Calculated properties

Y5Ru3 (space group P63/mcm); r²SCAN, from the Fermi surface; mean plasma frequency 2.68 eV
Ca2Os2I (space group P63/mmc); r²SCAN+rVV10, from the Fermi surface; mean plasma frequency 2.21 eV
K2Lu3Zn6Ge4 (space group P3m1); r²SCAN, from the Fermi surface; mean plasma frequency 2.09 eV
TaCoSi (space group Pnma); r²SCAN, from the Fermi surface; mean plasma frequency 1.48 eV